First-principles data

## Pnma ScAlO3(100)/P3221 SiO2(01-11) heterointerface
r2SCAN+rVV10 with HSE06 band edges results
band offset VBM(ScAlO3) − VBM(SiO2): 0.750 eV
band offset CBM(ScAlO3) − CBM(SiO2): -0.579 eV

## P21 HfZrO4(001) [ferroelectric hafnia (100)] covered by P41212 SiO2(001)
r2SCAN+rVV10 results
work of interfacial separation: 3.19 J/m²
smallest cross-interface atomic separation: 1.64 angstrom
interface dipole barrier: 1.36 eV